Calculations on InMe3 adsorbed on amorphous HfO2 with 6.7 OH per nm² (coverage 0.84 per nm², intact) with RPA@PBEsol//r2SCAN+rVV10 (remark: not checked against measurements; one small patch, and a learned potential made the glass) yield an E_ads (negative for stable adsorption) of -0.96 eV. Calculations on thiophene adsorbed on Si(100)-(2×1), with one Cl on each dimer atom (coverage 0.85 per nm², intact) with HSE06-D3//r2SCAN+rVV10 (remark: not checked against measurements) yield an E_ads (negative for stable adsorption) of -0.31 eV. With HSE06-D3//r2SCAN+rVV10, we obtain for SnCl4 on α-cristobalite SiO2(101) with 4.9 single silanols per nm² (coverage 0.61 per nm², intact) (remark: the same calculation in r2SCAN+rVV10 missed its lab check) an E_ads (negative for stable adsorption) of -0.69 eV. With rev-vdW-DF2//r2SCAN+rVV10, we obtain for TiBr4 adsorbed on the fluorinated α-Al2O3(0001) surface with a bridging F density of 15.3 nm⁻² (coverage 0.73 per nm², intact) (remark: not checked against measurements) an E_ads (negative for stable adsorption) of -0.33 eV.